amorphous Al2O3 with 7.2 OH per nm², Ru atom (in a molecule with no bond to the surface; bonded to 10 C) of intact adsorbed (benzene)(1,3-cyclohexadiene)ruthenium, coverage 0.90 per nm²
functional: PBEsol ΔSCF on r²SCAN+rVV10 geometries
remark: not checked against measurements; one small patch, and a learned potential made the glass; the surface is metastable, as it has a lower form; less sure for a transition metal in a compound
core-level Ru 3d5/2 binding-energy shift (relative to Ru bonded to 10 C in gaseous Ru(C6H6)(chd)): -0.58 eV